Simulation summary

transition-state theory on optB88-vdW//r2SCAN+rVV10 (no better than guessing on published processes) predicts that the initial uptake of tetrakis(ethylmethylamido)hafnium after the inhibitor bis(dimethylamino)dimethylsilane (100 Pa; a full layer wherever it stays) on pair of bare Cu(111) and, as its reference, amorphous SiO2 with 4.1 OH/nm² (partial pressure of the precursor: 10 Pa) (remark: r2SCAN+rVV10 missed its lab check on sticking probabilities; first steps on ideal surfaces, not a film's selectivity; one patch of a glass that a learned potential made; the slab has a lower form; this approach missed its lab check on selectivity; uptake on Cu(111) may be too high; uptake on SiO2 is rough) has a lg of the substrate-to-substrate uptake rate ratio, Cu(111) divided by SiO2, T = 150 °C of 8.4, a lg of the substrate-to-substrate uptake rate ratio, Cu(111) divided by SiO2, T = 250 °C of 9.1 and a lg of the substrate-to-substrate uptake rate ratio, Cu(111) divided by SiO2, T = 350 °C of 9.2.